{"formula": "alpha-Al2O3", "case": "Zr on the Al site, charge 0, 1 unpaired e⁻, defect conc. 1E20/cm³, temp. 300 K, BTE-RTA", "xc": "HSE06 (partly with r²SCAN force constants) + T-matrix and Boltzmann transport", "remark": "the same calculation in r2SCAN missed its lab check; leaves out scattering by the defect's spin or reorientation", "frequency below which phonons carry 50% of the heat [THz]": 4.2, "MFP below which phonons contribute 50% of the lattice thermal conductivity [nm]": 38}
{"formula": "beta-SiC", "case": "Cu on the C site, neutral defect with 3 unpaired electrons, concentration 1 × 10²⁰ cm⁻³, T = 300 K, RTA", "xc": "PBEsol (partly with r²SCAN force constants) + T-matrix and Boltzmann transport", "remark": "the same calculation in r2SCAN missed its lab check; leaves out scattering by the defect's spin or reorientation; may not be converged in the phonon mesh; from a small supercell, whose images affect the defect strongly", "frequency below which phonons carry 50% of the heat [THz]": 2.2, "MFP below which phonons contribute 50% of the lattice thermal conductivity [nm]": 1100}
{"formula": "β-Si3N4", "sg": "P63/m", "case": "Ir on Si's site, charge +1, no free-carrier scattering, 1e20 defects/cm³, 300 K, relaxation-time approximation", "xc": "r²SCAN + T-matrix and Boltzmann transport", "remark": "this method missed its lab check on dopants that give free carriers; the defect's scattering is probably a little low; this method makes the pure crystal's conductivity far too high", "frequency below which phonons carry 50% of the heat [THz]": 5.8, "MFP below which phonons contribute 50% of the lattice thermal conductivity [nm]": 35}
{"formula": "monoclinic HfO2", "sg": "P2_1/c", "case": "As on the Hf site, BTE-RTA, T = 300 K, q = +1, n_def = 1e20 cm⁻³, carrier-phonon scattering not included", "xc": "r²SCAN + T-matrix and Boltzmann transport", "remark": "this method missed its lab check on dopants that give free carriers; the defect's scattering is probably a little low; the host's anharmonic force constants fit less well than usual", "frequency below which phonons carry 50% of the heat [THz]": 2.1, "MFP below which phonons contribute 50% of the lattice thermal conductivity [nm]": 40}
{"formula": "wurtzite ZnO", "case": "Ni interstitial defect, charge state +2, 2 unpaired electrons, free-carrier scattering neglected, defect concentration 1 × 10²⁰ cm⁻³, T = 300 K, RTA", "xc": "r²SCAN + T-matrix and Boltzmann transport", "remark": "this method missed its lab check on dopants that give free carriers; the defect's scattering is probably a little low; leaves out scattering by the defect's spin or reorientation", "frequency below which phonons carry 50% of the heat [THz]": 1.7, "MFP below which phonons contribute 50% of the lattice thermal conductivity [nm]": 140}
{"formula": "wurtzite AlN", "sg": "P6_3mc", "case": "Si on the N site, charge state +1, 2 unpaired electrons, free-carrier scattering neglected, defect concentration 1 × 10²⁰ cm⁻³, T = 300 K, RTA", "xc": "r²SCAN + T-matrix and Boltzmann transport", "remark": "this method missed its lab check on dopants that give free carriers; the defect's scattering is probably a little low; leaves out scattering by the defect's spin or reorientation", "frequency below which phonons carry 50% of the heat [THz]": 5.8, "MFP below which phonons contribute 50% of the lattice thermal conductivity [nm]": 70}
{"formula": "β-Ga2O3", "sg": "C2/m", "case": "interstitial Al, charge +3, no free-carrier scattering, 1e20 defects/cm³, 300 K, relaxation-time approximation", "xc": "PBEsol (partly with r²SCAN force constants) + T-matrix and Boltzmann transport", "remark": "the same calculation in r2SCAN missed its lab check on dopants that give free carriers; the defect's scattering is probably a little low", "frequency below which phonons carry 50% of the heat [THz]": 1.6, "MFP below which phonons contribute 50% of the lattice thermal conductivity [nm]": 84}
{"formula": "ZnInGaO4", "sg": "R3m", "case": "Gd on In's site, ordered model, neutral, 1e20 defects/cm³, 300 K, relaxation-time approximation", "xc": "HSE06 (partly with r²SCAN force constants) + T-matrix and Boltzmann transport", "remark": "the same calculation in r2SCAN missed its lab check; the real, disordered material conducts heat much less well", "frequency below which phonons carry 50% of the heat [THz]": 1.7, "MFP below which phonons contribute 50% of the lattice thermal conductivity [nm]": 170}